At the r2SCAN-D4//ωB97X-D3(BJ) level, the gas-phase protolysis MoOCl3 + CH3CH(CH3)OH → MoO(CH3CH(CH3)O)Cl2 + HCl (remark: the same calculation in ωB97M-V missed its lab check on transition metals' reaction enthalpies) shows a reaction enthalpy at 298 K of -10.4 kJ/mol.